perovskite compound PbTiO<sub>3</sub>, stress-free, space group P4mm, pseudocubic axes a ≤ b ≤ c
functional: r²SCAN+rVV10
remark: functionals give different forms of the perovskite cell
lattice constant a: 3.875 Å
lattice constant b: 3.875 Å
lattice constant c: 4.217 Å
volume per formula unit: 63.33 Å³

Si-alloyed polar Pca2₁ ZrO<sub>2</sub> with Si on 6.25% of cation sites, (001) film at -2% biaxial strain, one quasi-random Zr30Si2O64 cell
functional: r2SCAN
remark: not checked against measurements
lattice constant a: 5.222 Å
lattice constant b: 4.958 Å
lattice constant c: 5.137 Å

polar orthorhombic (Pca21) ZrO2 with Lu on 6.25% of the cation sites and compensating vacancies on 1.56% of the O sites, (001) film at -2% biaxial strain, one quasi-random Zr30Lu2O63 cell
functional: LDA
remark: not checked against measurements
lattice constant a: 5.111 Å
lattice constant b: 4.926 Å
lattice constant c: 5.129 Å

layered hexagonal (held flat) AlN with Lu on 41.7% of the cation sites, stress-free, one quasi-random Al28Lu20N48 cell
functional: LDA
remark: not checked against measurements
lattice constant a: 3.522 Å
lattice constant c: 4.421 Å

layered hexagonal AlN co-doped with 8.33 cat% Ca and 8.33 cat% Zr, held flat, stress-free, one quasi-random Al40Ca4Zr4N48 cell
functional: r²SCAN+rVV10
remark: not checked against measurements
lattice constant a: 3.381 Å
lattice constant c: 4.303 Å

Zr-substituted rutile TiO<sub>2</sub> (1 Zr_Ti per 16-f.u. cell), stress-free, space group Fmmm, the ideal rutile cell's axes a ≤ b
functional: LDA
remark: not checked against measurements
lattice constant a: 4.567 Å
lattice constant b: 4.567 Å
lattice constant c: 2.940 Å
volume per formula unit: 30.67 Å³
largest deviation of a cell angle from 90°: 0.1 degrees

polar orthorhombic (Pca21) ZrO2 with Se on 1.56% of the anion sites, stress-free, Zr32O63Se cell
functional: r²SCAN+rVV10
remark: not checked against measurements
lattice constant a: 5.293 Å
lattice constant b: 5.085 Å
lattice constant c: 5.095 Å

layer-ordered Sc-substituted GaN (layered hexagonal, no buckling allowed, 33.3 cation% Sc in total, all in alternate basal planes), stress-free, Ga32Sc16N48 cell
functional: r²SCAN+rVV10
lattice constant a: 3.465 Å
lattice constant c: 4.506 Å

MoSi2-type Hf2Cu (space group I4/mmm)
functional: r2SCAN
lattice constant a: 3.159 Å
lattice constant c: 11.143 Å
observed: a = 3.17, c = 11.133 Å (MoSi2 type)

random zinc-blende GaAs0.5P0.5 alloy
functional: r2SCAN
lattice constant a: 5.559 Å
mean As-Ga bond length: 2.441 Å
mean Ga-P bond length: 2.374 Å

zb-AlN supercell whose cation sublattice is 4.17% magnesium and whose anion sublattice is 4.17% oxygen, stress-free, one quasi-random Al46Mg2N46O2 cell
functional: r2SCAN
remark: not checked against measurements
lattice constant a: 4.379 Å

Ti-alloyed polar Pca2₁ Hf<sub>0.5</sub>Zr<sub>0.5</sub>O<sub>2</sub> with Ti on 6.25% of cation sites, (001) film at +2% biaxial strain, one quasi-random Hf15Zr15Ti2O64 cell
functional: LDA
remark: not checked against measurements
lattice constant a: 5.289 Å
lattice constant b: 5.076 Å
lattice constant c: 4.942 Å